{"compound": "ReSeTe", "system": "2D form", "method": "PBEsol", "work function [eV]": 3.7}